First-principles data

With AM05, we obtain for a neutral interstitial B atom (Bᵢ) in Ru₂CuAl₃ (space group P4/nmm, no. 129) (supercell size: 24 atoms) a D(E) averaged from about 0.4 eV below to about 0.4 eV above E_F of 0.365 states/eV per atom. With SCAN+rVV10, we obtain for a (1 0 0) slab of Cu₄Zn₅ (space group I4/mmm, no. 139) (7.9 Å slab) (remark: doubtful) a D(E) averaged from about 0.2 eV below to about 0.2 eV above E_F of 0.240 states/eV per atom. Calculations on a Zn atom occupying a Cu lattice site (ZnCu) in Cu₂NiAsS₄ (space group I-42m, no. 121) (sublattice concentration 1/8) with r²SCAN yield an a-axis lattice constant of 5.264 Å, a c-axis length of 10.37 Å, a mean distance between the dopant and its 4 nearest neighbours of 2.332 Å and a volume change per atom of 1.004 %. Calculations on a (11-20) slab of Cd₂Zn₂S₃Te (space group R3m, no. 160) (10.1 Å slab) with GAM yield an electron affinity χ of 3.83 eV. Calculations on a (1 0 0) slab of TiCuSb (space group I4/mmm, no. 139) (11.6 Å slab) with r²SCAN yield a D(E) averaged from about 0.2 eV below to about 0.2 eV above E_F of 0.558 states/eV per atom. Calculations on a neutral Si-on-Zr antisite (SiZr) in ZrTi₂SiO₈ (space group Cmmm, no. 65) (relative to the pure elements, supercell of 48 atoms) with PBEsol yield an energy of formation of 2.46 eV. Calculations on a Cl atom occupying a N lattice site (ClN) in rock salt InN (space group Fm-3m, no. 225) (sublattice concentration 1/16) with PBEsol yield a substitution energy of 1.27 eV. Calculations on a (1 0 0) slab of IrZn₈ (space group I4/mmm, no. 139) (4.1 Å slab) with r²SCAN yield a D(E) averaged from about 0.2 eV below to about 0.2 eV above E_F of 0.334 states/eV per atom. Calculations on a (11-20) slab of MgAs₂O₆ (space group P-31m, no. 162) (7.2 Å slab) with HSE06 yield an electron affinity χ of 4.96 eV. Calculations on Ca2MgO3 (space group Immm) with evGW0@r²SCAN yield a calculated E_g of 6.50 eV. Calculations on a Cr atom occupying an Au lattice site (CrAu) in A15 Ta₃Au (space group Pm-3n, no. 223) (sublattice concentration 1/8) with rev-vdW-DF2 (remark: doubtful: it includes the strain energy of another functional's geometry) yield a substitution energy of -0.30 eV. Calculations on MgScPt (space group P-62m, no. 189) with HSE03 yield a D(E) averaged from about 0.2 eV below to about 0.2 eV above E_F of 0.605 states/eV per atom. Calculations on a nanosheet of GaSF (space group P3m1, no. 156) (N = 2 layers) with TASK yield a calculated E_g of 1.60 eV. Calculations on a (1 0 0) slab of SrTe₃ (space group P-42₁m, no. 113) (15.5 Å slab) with HSE06 (remark: doubtful: it includes the strain energy of another functional's geometry) yield a specific surface energy of 0.10 J/m2. Calculations on the (11-20) surface of CoPtNi3 (space group R3m) (5.1 Å film) with r²SCAN (remark: doubtful: it includes the strain energy of another functional's geometry) yield a specific surface energy of 2.14 J/m2. Calculations on a neutral Pd-on-Te antisite (PdTe) in Cs₂PdSeTe (space group Imm2, no. 44) (supercell size: 35 atoms) with r²SCAN yield a mean outward NN displacement Δr around the defect of 0.003 Å and a maximum displacement of a host atom from its unrelaxed position of 0.128 Å. Calculations on a neutral Al vacancy (VAl) (site 1 of 2) in ZrInAl₂ (space group I-4m2, no. 119) (supercell size: 36 atoms) with r²SCAN yield a mean outward NN displacement Δr around the defect of -0.009 Å and a maximum displacement of a host atom from its unrelaxed position of 0.058 Å. With PET-OMat-S+D3(BJ) (machine-learned potential), we obtain for InGa₄P₄As (space group R3m, no. 160) a ΔE_f of -0.32 eV atom⁻¹. With r²SCAN, we obtain for a (11-20) slab of Y₂RhZn₆ (space group P-3m1, no. 164) (5.6 Å slab) a vacuum work function of 4.10 eV. With HSE06, we obtain for a (1 0 0) slab of LaAu₂GaSn (space group P4/nmm, no. 129) (4.5 Å slab) a D(E) averaged from about 0.2 eV below to about 0.2 eV above E_F of 0.484 states/eV per atom. Calculations on a neutral Ti-on-Mn antisite (TiMn) in TiMn₄Sn (space group F-43m, no. 216) (supercell size: 24 atoms) with v2-sregTM (remark: doubtful: the cells may be in different spin or electronic states, so their differences needn't come from the stated change) yield a D(E) averaged from about 0.4 eV below to about 0.4 eV above E_F of 0.986 states/eV per atom, a spin polarization near E_F of 22.74 %, a net μ_spin per cell of 9.103 Bohr magnetons and a max. atomic spin moment m_s of 1.350 Bohr magnetons. With r²SCAN, we obtain for Mg substituting for Mn in MnFeRh4Al2 (space group P4/mmm) (1 in 4) an a-axis lattice constant of 4.237 Å, a c-axis length of 5.995 Å, a mean distance between the dopant and its 8 nearest neighbours of 2.625 Å and a volume change per atom of 0.139 %. Calculations on a neutral Fe-on-Ge antisite (FeGe) (site 2 of 3) in ZrFe₆Ge₆ (space group P6/mmm, no. 191) (supercell size: 39 atoms) with optPBE-vdW (remark: not the ground state) yield a D(E) averaged from about 0.4 eV below to about 0.4 eV above E_F of 0.977 states/eV per atom, a spin polarization near E_F of -35.79 %, a net μ_spin per cell of 27.23 Bohr magnetons and a max. atomic spin moment m_s of 2.700 Bohr magnetons. Calculations on a neutral Au vacancy (VAu) in Au₂GeSb (space group R-3m, no. 166) (relative to the pure elements, supercell of 28 atoms) with PBEsol yield an energy of formation of 0.36 eV.